When NiSi (MnP-type), (011) twin boundary, As on Si site (1 solute atom per 0.66 nm²) is calculated with RPBE (remark: not checked against measurements), the segregation energy from a substitutional site in bulk NiSi (negative if bound) (most stable site) is -0.06 eV.